Simulation summary

* AgCdInSe₃ (Cm, no. 8): r2SCAN+SOC magnitude of the valence-band spin splitting 2 meV, valence-band spin-splitting strength αv 0.24 eV Å, spin-splitting energy ΔE (CB) 1 meV, spin-splitting coefficient α for conduction electrons 0.22 eV Å
* Ba3SeS2 (Immm): r2SCAN+rVV10 elastic stiffness C11 76.7 GPa, elastic stiffness C12 15.7 GPa, elastic stiffness C13 41.1 GPa, elastic stiffness C22 101 GPa, elastic stiffness C23 15.6 GPa, elastic stiffness C33 76.7 GPa
* Tl2Pb(SeO4)2 (R-3m): r2SCAN+rVV10 in-plane (ab) electron effective mass 0.84 m0, electron effective mass along the c axis 0.51 m0
* Ca₂Pt₅InAl₂ (P4/mbm, no. 127): DFT (r2SCAN) average QTAIM atomic volume of Ca 12.3 Å3, average QTAIM atomic volume of Pt 25.3 Å3, average QTAIM atomic volume of In 16.6 Å3, average QTAIM atomic volume of Al 5.6 Å3
* C₁₃H₁₈ClNO (P1̄, no. 2): r2SCAN+rVV10 distance between the nearest carbon and hydrogen atoms 1.08 Å, distance between the nearest carbon and oxygen atoms 1.22 Å, distance between the nearest carbon and nitrogen atoms 1.38 Å, minimum C–C interatomic distance 1.39 Å, distance between the nearest nitrogen and chlorine atoms 1.74 Å
* Y₂AgSb₄ (P4̄m2, no. 115): r2SCAN+rVV10 R at λ = 450 nm 43 %, R at λ = 550 nm 41 %, R at λ = 633 nm 46 %, R at λ = 650 nm 48 %
* AgIr₂S₄ (Fd3̄m, no. 227): DFT (r2SCAN) (remark: metallic, and in good metals electrons carry most of the heat) Pugh's ductility index (B/G) 3.72, compressional wave velocity 4.43 km s⁻¹, S-wave velocity VS 1.97 km s⁻¹, average sound speed v_avg 2.23 km s⁻¹, Debye temperature (ΘD) 250 K, minimum lattice thermal conductivity 0.67 W/(m K)
* Y₄Rh₂Ga (R3̄m, no. 166): DFT (r2SCAN) Y 4d electron count per atom (filled states) 2.0, Y 4d-band center vs. EF (occupied states) -1.97 eV, Rh 4d electron count per atom (filled states) 8.4, Rh 4d-band center vs. EF (occupied states) -2.43 eV, Ga 4s electron count per atom (filled states) 1.2, Ga 4s-band center vs. EF (occupied states) -6.32 eV